Simulation summary

HSE06 predicts that interstitial K in InAl7N8 (space group Cm) (an ordered alloy) has a distance between K and its nearest neighbor N in the +1 charge state of 2.19 angstrom.